Computed values

[GGA-PBEsol] Al3 Cu1 Ti4 [R3m, #160]: lowest optical phonon at the zone centre (negative if imaginary) = 48.43 cm⁻¹